Computed values

We ran r2SCAN+rVV10 shifted to the HSE06 gap on Nb2Tl4S11 (P-1) and found that its long-wavelength refractive index is 2.78, its high-frequency dielectric constant ε_∞ is 7.72, its index of refraction at 589 nm is 3.35, its optical birefringence (λ → ∞) is 0.052, its optical anisotropy Δn (589 nm) is 0.339 and its direct-transition absorption onset at α = 1 × 10⁴ cm⁻¹ is 1.91 eV.

We ran r2SCAN shifted to the HSE06 gap on Cs3PO4 (Pnma) and found that its long-wavelength refractive index is 1.65, its high-frequency dielectric constant ε_∞ is 2.73, its index of refraction at 589 nm is 1.67, its optical birefringence (λ → ∞) is 0.005, its optical anisotropy Δn (589 nm) is 0.005 and its Abbe value is 56.

We ran r2SCAN+rVV10 shifted to the HSE06 gap on hexagonal lanthanum bromide (P6_3/m) and found that its long-wavelength refractive index is 2.02, its high-frequency dielectric constant ε_∞ is 4.09, its index of refraction at 589 nm is 2.08, its optical birefringence (λ → ∞) is 0.047, its optical anisotropy Δn (589 nm) is 0.052 and its Abbe value is 27. Experimentally, LaBr3 (P63/m) has a refractive index of 2.05 (Ce-doped).

When FrOCN (Ima2) is calculated with r2SCAN shifted to the HSE06 gap, the long-wavelength refractive index is 1.63, the high-frequency dielectric constant ε_∞ is 2.66, the index of refraction at 589 nm is 1.65, the optical birefringence (λ → ∞) is 0.140, the optical anisotropy Δn (589 nm) is 0.149 and the Abbe value is 53.